DFT results

* defect complex V_O + 2 F near the heterointerface of an amorphous SiO₂ film on amorphous InGaZnO₄, distance from interface 1 into the amorphous SiO₂: 1.6 Å: r²SCAN (remark: one site in one model; not checked against measurements) BE (positive if bound) vs. 2 separate interstitial F 3.8 Å into a-SiO₂, EF at the a-InGaZnO₄ gap centre 3.30 eV, F binding energy, positive when bound, referenced to 2 separate F_i 3.8 Å into a-SiO₂, EF at the CBM of a-InGaZnO₄ 3.30 eV